DFT results

formula	theory	remark	activation enthalpy at 298 K (one step, from separated reactants) [kJ/mol]
gas-phase reaction SiH2Cl2 + H2O → SiH2Cl(OH) + HCl	ωB97M-V//PBE0-D3(BJ) in PySCF	not checked against measurements; the barrier from the reactants' complex may be much higher	55.0